Q: What does PBEsol give for a neutral Pt vacancy in PtNiPb2O6 in R3 (40-atom cell, from the pure elements) (remark: not the ground state; doubtful)?
A: The formation energy is 0.47 eV.

Q: What does MS-PBEl give for a neutral oxygen-site vacancy (next to 1 Cd, 1 Mg and 2 Sn) in MgCdSn4O6 in Cm (supercell size: 36 atoms, reference: pure elements) (remark: doubtful: it includes the strain energy of another functional's geometry)?
A: The formation energy is 3.72 eV.